Calculated properties

Compound & Symmetry & Case & Method & Mean density of states in a window of roughly ±0.4 eV centred on E$_F$ [states/eV per atom] \\
\hline
NiAs-type TiSe & - & Re substitutional on Ti (Re$_{Ti}$), 1 out of 18 & DFT (r2SCAN) & 0.708 \\
CsCl-type CaPd & Pm-3m & - & DFT (PBEsol) & 0.380 \\
Pd3SbO8 & R-3m & neutral H interstitial, 24-atom cell & DFT (r2SCAN) & 0.272 \\
monoclinic Ti3 W5 & C2/m & - & HISS & 0.660 \\